Calculated properties

orthorhombic Li5ScPd6 (#65) | r2SCAN | unscreened Drude plasma energy 5.82 eV | lowest principal unscreened plasma frequency 5.15 eV | lowest-energy plasmon 8.57 eV | −ε1/ε2 at 633 nm 0.31 | total solar absorptance of an opaque surface 34 % | visible light transmittance of a 10 nm film 25 %
rhombohedral Au2SnBi (#160) | r2SCAN+rVV10 | unscreened Drude plasma energy 7.16 eV | lowest principal unscreened plasma frequency 6.83 eV | lowest-energy plasmon 10.41 eV | −ε1/ε2 at 633 nm 0.95 | total solar absorptance of an opaque surface 23 % | visible light transmittance of a 10 nm film 16 %